{"compound": "rubidium niobate", "space_group": "R3m, #160", "method": "MACE-MPA-0 (machine-learned potential)", "formation energy from the elements [eV/atom]": -2.52}
{"compound": "MgSc2Ir", "space_group": "Fm-3m, #225", "method": "PBEsol", "formation energy from the elements [eV/atom]": -0.54}
{"compound": "In5Ga2P3Sb4", "space_group": "R3m, #160", "method": "PBEsol", "formation energy from the elements [eV/atom]": -0.05}
{"compound": "Sr3YO", "space_group": "Pm-3m, #221", "method": "optB88-vdW", "formation energy from the elements [eV/atom]": -0.94}
{"compound": "BaRh2Cu3", "space_group": "P6/mmm, #191", "method": "r2SCAN+SOC", "formation energy from the elements [eV/atom]": 0.00}
{"compound": "CsRbLi2Hg2S4", "space_group": "Cmm2, #35", "method": "HSE06", "remark": "doubtful: it includes the strain energy of another functional's geometry", "formation energy from the elements [eV/atom]": -0.95}
{"compound": "AgLiTe", "space_group": "Pnma", "method": "r2SCAN", "formation energy from the elements [eV/atom]": -0.57}
{"compound": "Ca6S5Se", "space_group": "C2/m, #12", "method": "PET-OMAD-S (machine-learned potential)", "formation energy from the elements [eV/atom]": -2.19}